With r²SCAN+SOC, we obtain for W replacing Hf (W_Hf) in Ti2ZrHfN4 (space group R-3m) (1/4 substitution) a D(E) averaged from about 0.4 eV below to about 0.4 eV above E_F of 0.381 states/eV per atom. Calculations on the Ga2Cu3Pd4 (10-10) surface (space group P-3m1) (film 10.9 angstroms in thickness) with PBEsol yield a work function of 4.67 eV.